Calculated properties

hybrid DFT (HSE06) gives ordered Sr₀.₂₅Ca₀.₇₅NiC in I-42m, no. 121 an average DOS within approximately ±0.4 eV of the Fermi level of 0.302 states/eV per atom, a maximum zone-centre phonon frequency ω_max of the modelled cell of 809.6 cm-1 and a ΔE_mix vs. P42/mmc CaNiC and P42/mmc SrNiC of 4.828 meV atom⁻¹. DFT-PBEsol predicts that TaMo₇ in P4/mmm, no. 123 has a second-order elastic constant C33 of 472.5 GPa, a second-order elastic constant C44 of 103.2 GPa, a Poisson's ratio (Hill) of 0.304, a longitudinal wave speed cL in a polycrystal of 6.188 km/s, a polycrystalline shear wave velocity of 3.286 km/s and an elastic-constant Debye temperature TD of 437.7 K. hybrid DFT (HSE06) gives YSn in Cmcm an average DOS within approximately ±0.2 eV of the Fermi level of 0.437 states/eV per atom and an average Fermi velocity of 5.648 10⁵ m/s. HSEsol predicts that Ta₂PtPd in Cmmm, no. 65 ((001) in-plane biaxial strain of +1.5%) (remark: doubtful) has an elastic strain energy of 12.00 meV atom⁻¹. DFT-PBEsol predicts that CuAg in Fd-3m, no. 227 (using the PdAg cell parameters) has an electron-phonon mass enhancement parameter λ of 0.310 and an electronic MFP λe (T = 300 K) of 17.91 nm. DFT (r2SCAN) gives CdBe₂S₂Se in Imm2, no. 44 an atomic volume of 18 Å³ per atom. Measurements on Nb3In (Pm-3n) find a band gap of 0 eV (a metal, no gap). LDA (VWN) gives β-W-type Nb₃In a theoretical band gap of 0.0 eV. rigid-ion Morse (force field) gives ordered BaSi₀.₅Ge₀.₅O₃ in P2₁, no. 4 an atomic volume of 17 Å³ per atom. DFT-PBEsol gives ordered Mg₂Sn₀.₂₅Ge₀.₇₅ in Pm-3m, no. 221 a bulk modulus B of 51 GPa. PET-OMat-S (machine-learned potential) predicts that Cu₃Sn₄ in C2/m, no. 12 (shear strain of +1.12% between the [100] and [010] directions) has an elastic strain energy of 0.169 meV atom⁻¹ and a shear stress τ of 0.230 GPa. hybrid DFT (HSE06) gives Mg₃Sc in P6₃/mmc, no. 194 an average DOS within approximately ±0.2 eV of the Fermi level of 0.810 states/eV per atom. PET-OMAD-S (machine-learned potential) predicts that ordered In₀.₅Ga₀.₅As₀.₂₅Sb₀.₂₅P₀.₅ in Pm, no. 6 (under an applied pressure of 2 GPa) has a softest optical mode frequency at q = 0 (negative if unstable) of 38.45 cm-1.